Computed values

We ran HSE06 on Sb₂Se₃ [P2₁/m] and found that its calculated bandgap is 0.57 eV. When Sb2Se3 (orthorhombic, Pnma) is measured, the band gap is 1.2 eV (0 K, approximate). When Ga₃Al₂BAs₆ [P3m1] ((0001) biaxial strain, ε = +1.6%) is calculated with r2SCAN, the cell volume per atom is 21.9 Å^3/atom. We ran PET-OMAD-S (machine-learned potential) on Hf₂GaN [P6₃/mmc] and found that its frequency of the lowest Γ-point optical mode (negative values denote imaginary frequencies) is 54.19 cm^-1. When LaIrH₆ [R3̄m] is calculated with MACE-MPA-0 (machine-learned potential), the frequency of the lowest Γ-point optical mode (negative values denote imaginary frequencies) is 60.10 cm^-1.